Li2FeAlO4 (#7) / r2SCAN+U / magnetic moment: 0.00 μB per atom
Ca3NiSb3 (#12) / r2SCAN+rVV10 / volume: 25.8 Å³ per atom
RaGdSi4N7 (#186) / r2SCAN shifted to the HSE06 gap / onset of direct absorption at 1 per μm: 4.81 eV / calculated onset above band gap: 0.82 eV / onset of direct absorption at 10 per μm: 5.17 eV / direct absorption at 589 nm: 0.00 per μm / efficiency of an ideal solar cell 0.5 μm thick by direct absorption: 0.0 %
La3NiIr2Zn3 (#189) / r²SCAN / mean Bader basin volume (La): 20.8 Å³ / mean Bader basin volume (Ni): 17.8 Å³ / mean Bader basin volume (Ir): 26.2 Å³ / mean Bader basin volume (Zn): 17.2 Å³